amorphous TiO2 with 4.1 OH/nm², reaction O-H* + TiCl4 → O-TiCl3* + HCl at a full inhibitor layer of butanethiol (bound by BuSH + OH* → C4H9S* + H2O; 2.7 per nm²), supercell area of 1.46 nm²
functional: rev-vdW-DF2//r2SCAN+rVV10
remark: not checked against measurements; an unconfirmed saddle; one patch of a glass that a learned potential made
apparent activation energy relative to the separated reactants: -0.50 eV
barrier height measured from the adsorbed state: 0.80 eV
ΔETS, inhibited minus uninhibited surface, each at its best site: 0.30 eV